Simulation summary

Sc₃ZnGa₂ (P4/mmm, #123), neutral Ga monovacancy (VGa), 24-atom cell, chemical potentials of the pure elements by MS-B86bl (remark: doubtful: it includes the strain energy of another functional's geometry) → formation energy 1.54 eV